harmonic transition-state theory on optB88-vdW//rev-vdW-DF2 run on Ta(CH3O)4* → Ta(CH3O)3* + CH3O* on the N-terminated ε-TaN(10-11) surface (remark: the same calculation in rev-vdW-DF2 missed its lab check on barriers) finished: base-10 logarithm of the forward reaction rate constant in s⁻¹ at 200 °C = 7.5, base-10 logarithm of the forward reaction rate constant in s⁻¹ at 300 °C = 8.7, base-10 logarithm of the forward reaction rate constant in s⁻¹ at 400 °C = 9.5, 300 °C reverse rate constant per site at unit coverages, log10(k/s⁻¹) = 5.2
harmonic transition-state theory on rev-vdW-DF2 run on SiH2I2(ads) → SiH2I(ads) + I(ads) on Si-terminated CoSi2(111) at an I precoverage of 6.3 nm⁻², 1.12 nm² cell (remark: this method missed its lab check on clean surfaces' barriers; the layer has a lower arrangement that the search missed; a lower path may have been missed) finished: base-10 logarithm of the forward reaction rate constant in s⁻¹ at 200 °C = 0.9, base-10 logarithm of the forward reaction rate constant in s⁻¹ at 300 °C = 2.9, base-10 logarithm of the forward reaction rate constant in s⁻¹ at 400 °C = 4.3, log10 γ (reaction probability per gas-phase collision with the surface, no blocking by the layer, 300 °C) = -9.8